Calculated properties

Task: estimate the PBEsol result for a (111)-oriented surface of awaruite (Ni₃Fe) (6.0 Å thick).
Answer: density of states within about 0.2 eV of the Fermi level 0.915 states/eV per atom, spin polarisation near the Fermi level -64.45 % and largest spin moment on one atom 2.971 μB

Task: estimate the PBE result for Bi substituting for Si in YCo4Si (space group P-6m2) (25% Bi).
Answer: lattice constant a 5.120 Å, lattice constant c 3.796 Å, mean distance from the doped site to its 6 nearest neighbours 2.582 Å and change in volume per atom 4.637 %

Task: estimate the LDA result for the point defect Cd_In in Sc₃In₂N₅ (space group #166) (site fraction 1/6).
Answer: lattice constant a 3.208 Å, lattice constant c 38.49 Å, mean distance from the doped site to its 6 nearest neighbours 2.360 Å and change in volume per atom 0.309 %

Task: estimate the PBE result for the GaAlAs₂(100) surface (space group #5) (20.3 Å thick).
Answer: computed smallest direct gap 1.009 eV

Task: estimate the PBE0@PBE result for the Rb₄PtPdC₄(112̄0) surface (space group #164) (5.3 Å thick).
Answer: electron affinity 0.43 eV

Task: estimate the HSE06@PBE result for the SnMgO₂(010) surface (space group #11) (7.0 Å thick).
Answer: computed smallest direct gap 2.740 eV

Q: What does r2SCAN give for the point defect Al_Sn in LiNbO3-type zinc metastannate (site fraction 1/8)?
A: The lattice constant a is 5.227 Å, the lattice constant c is 13.95 Å, the mean distance from the doped site to its 6 nearest neighbours is 1.957 Å and the change in volume per atom is -2.133 %.

Task: estimate the SCAN result for In₂GaAl₂Sb₅ (space group #8) (remark: doubtful: it includes the strain energy of another functional's geometry).
Answer: formation energy -0.18 eV/atom

Task: estimate the PBE result for the point defect Si_In in YScInN₃ (space group #44) ((100)-oriented, in-plane biaxial strain of -1%, 1 of 5 sites doped).
Answer: computed gap between filled and empty levels 0.000 eV

Q: What does PBE+D3 give for the point defect Hᵢ⁰ in MgZn₅Se₃Te₃ (space group #156) (36-atom supercell, elemental reference states) (remark: doubtful: it includes the strain energy of another functional's geometry)?
A: The formation energy is 0.88 eV.

Task: estimate the revPBE result for the (11-20) surface of MgZnO2 (space group P3m1) (6.5 Å film).
Answer: electron affinity 3.36 eV

Task: estimate the LDA result for the point defect P_O (site 5 of 6) in Mg₂CdZn₃O₆ (space group #156) (site fraction 1/18) (remark: doubtful: it includes the strain energy of another functional's geometry).
Answer: substitution energy 4.59 eV